| Formula | Symmetry | Method | Energy of mixing from In3GaPAs3 and Al3GaPAs3 in the P3m1 structure [meV/atom] |
|---|---|---|---|
| AlIn2GaPAs3 | Cm | PET-MAD-S 1.6+D3(BJ) (machine-learned potential) | 6.233 |